Simulation summary

Calculations on a neutral Ni vacancy in Ti2NiAl in P4/mmm (32-atom cell) with mBEEF yield a density of states within about 0.4 eV of the Fermi level of 1.035 states/eV per atom.
With r2SCAN meta-GGA, we obtain for a Bi-on-Mn substitution in Ag$_4$Mn$_3$Te$_8$ in R$\bar{3}$m (1 out of 6) a density of states within about 0.4 eV of the Fermi level of 0.469 states/eV per atom, a spin polarisation near the Fermi level of 45.35 %, a net spin moment of the cell of 18.15 μB and a largest spin moment on one atom of 4.174 μB.
With r2SCAN meta-GGA, we obtain for ZrMnZn$_4$ in F$\bar{4}$3m a density of states within about 0.4 eV of the Fermi level of 0.514 states/eV per atom, a spin polarisation near the Fermi level of -42.70 % and a largest spin moment on one atom of 3.416 μB.
With rVV10, we obtain for a neutral Pt-site vacancy (next to 6 Se) in Sn$_2$Pt$_2$S$_3$Se$_5$ in P3m1 (supercell size: 48 atoms) a density of states within about 0.4 eV of the Fermi level of 0.277 states/eV per atom.
Calculations on a neutral Nb vacancy defect in VNbGe₂Sb₂ in P4mm, No. 99 (24-atom cell) with DFT-LDA yield a density of states within about 0.4 eV of the Fermi level of 0.432 states/eV per atom.
With HSE06 hybrid DFT, we obtain for the neutral rhenium self-interstitial in orthorhombic ReMo<sub>3</sub>S<sub>4</sub>Se<sub>4</sub> in Imm2, no. 44 (24-atom cell) (remark: doubtful: the cells may differ in a second way, such as a distortion that only some of them made, so their differences needn't come from the stated change) a density of states within about 0.4 eV of the Fermi level of 0.103 states/eV per atom.
With r2SCAN meta-GGA, we obtain for a neutral S-site vacancy (site 2 of 3) in Sc$_8$P$_3$S$_4$ in C2/m (supercell size: 30 atoms) a density of states within about 0.4 eV of the Fermi level of 0.459 states/eV per atom.
Calculations on TaNbW2Co12 in P3m1 with BEEF-vdW yield a density of states within about 0.4 eV of the Fermi level of 0.925 states/eV per atom.
Calculations on tetragonal Cu₆NbTe₈W in P-4m2, no. 115 with r2SCAN meta-GGA yield a density of states within about 0.4 eV of the Fermi level of 0.556 states/eV per atom.
Calculations on VRu4Ge3 in I4/mmm with DFT (PBEsol) yield a density of states within about 0.4 eV of the Fermi level of 0.553 states/eV per atom, a spin polarisation near the Fermi level of 49.19 % and a largest spin moment on one atom of 0.760 μB.
With OFR2, we obtain for Sb substituting for W in TiW2NbSe8 in P-6m2 (1 in 8) (remark: doubtful: the cells may differ in a second way, such as a distortion that only some of them made, so their differences needn't come from the stated change) a density of states within about 0.4 eV of the Fermi level of 0.417 states/eV per atom.
With r2SCAN meta-GGA, we obtain for a Zr-on-Al substitution (6-fold site) in δ-Pd$_2$Al$_3$ (x_Zr = 3.7%) a density of states within about 0.4 eV of the Fermi level of 0.232 states/eV per atom.
With vdW-DF3-opt1, we obtain for a substitutional bismuth impurity at the silicon site (next to 1 Ir, 4 Ni and 4 Pd) in tetragonal Ni<sub>2</sub>PdIrSi<sub>2</sub> in P4mm, no. 99 (1 in 8) a density of states within about 0.4 eV of the Fermi level of 0.362 states/eV per atom.
Calculations on La$_6$Al$_2$O in Fm$\bar{3}$m with HSE12 yield a density of states within about 0.4 eV of the Fermi level of 0.658 states/eV per atom.
Calculations on a neutral Li interstitial in Li4Ba3Bi4 in C2/m (33-atom cell) with HSE06 hybrid DFT yield a density of states within about 0.4 eV of the Fermi level of 0.075 states/eV per atom.
Calculations on a Cu-on-Ag substitution in Sr$_2$Ir$_3$AgSn$_4$ in P$\bar{4}$m2 (1 out of 4) with HSE06 hybrid DFT yield a density of states within about 0.4 eV of the Fermi level of 0.497 states/eV per atom.
Calculations on Au3Ag2BiIn2 in Fmmm with r2SCAN meta-GGA yield a density of states within about 0.4 eV of the Fermi level of 0.297 states/eV per atom.
Calculations on a neutral Ti-site vacancy (site 3 of 3) in Ti$_7$TaC$_4$ in R3m (supercell size: 24 atoms) with TM yield a density of states within about 0.4 eV of the Fermi level of 0.593 states/eV per atom.
With HSE12s, we obtain for a neutral hydrogen interstitial in tetragonal AuCo<sub>2</sub>Te<sub>4</sub> in I4<sub>1</sub>/amd, no. 141 (28-atom cell) a density of states within about 0.4 eV of the Fermi level of 0.214 states/eV per atom.
With r2SCAN meta-GGA, we obtain for Zr$_2$Ti$_3$Al$_3$ in F222 a density of states within about 0.4 eV of the Fermi level of 0.970 states/eV per atom and an energy of mixing from Ti5Al3 and Zr5Al3 in the Fmmm structure of 6.042 meV/atom.
Calculations on Ge substituting for Ga (site 2 of 6) in Ga6PSb5 in Pm (1 in 12) with r²SCAN+SOC yield a density of states within about 0.4 eV of the Fermi level of 0.079 states/eV per atom.
With optB88-vdW, we obtain for BaAg2Ga3 in P6/mmm a density of states within about 0.4 eV of the Fermi level of 0.383 states/eV per atom.
With revTPSS, we obtain for a Cu-on-Cr substitution in WCr$_4$Ga in F$\bar{4}$3m (1 out of 16) a density of states within about 0.4 eV of the Fermi level of 0.729 states/eV per atom.
Calculations on a Co-on-Ni substitution in Zr$_2$Ni$_2$Ag in P4/mbm (1 out of 12) with HSEsol yield a density of states within about 0.4 eV of the Fermi level of 0.559 states/eV per atom.
Calculations on a neutral Ca-site vacancy in Ca$_2$ScRh$_7$P$_3$ in I$\bar{4}$m2 (supercell size: 26 atoms) with TASK yield a density of states within about 0.4 eV of the Fermi level of 0.570 states/eV per atom.
Calculations on Mg$_3$Ge$_2$ in P4/mbm with AM05 yield a density of states within about 0.4 eV of the Fermi level of 0.298 states/eV per atom.
With DFT-LDA, we obtain for a Mg-on-Ti substitution in ZrTiFe$_2$ in P4/mmm (1 out of 8) a density of states within about 0.4 eV of the Fermi level of 0.616 states/eV per atom.
With DFT-LDA, we obtain for an Y-on-Pu substitution in NaCl-type PuBi (1 out of 16) a density of states within about 0.4 eV of the Fermi level of 3.789 states/eV per atom, a spin polarisation near the Fermi level of 92.85 %, a net spin moment of the cell of 76 μB and a largest spin moment on one atom of 4.941 μB.
Calculations on Sr$_2$AuGe$_3$ in Fmmm with DFT (PBEsol) yield a density of states within about 0.4 eV of the Fermi level of 0.273 states/eV per atom.
With optB88-vdW, we obtain for Mg2ScZn in P4mm a density of states within about 0.4 eV of the Fermi level of 0.704 states/eV per atom.
With rev-vdW-DF2, we obtain for Sc$_2$Ir$_3$Ga in P$\bar{3}$m1 a density of states within about 0.4 eV of the Fermi level of 0.184 states/eV per atom.
Calculations on SrTiPt$_2$Al in I$\bar{4}$m2 with HISS yield a density of states within about 0.4 eV of the Fermi level of 0.650 states/eV per atom.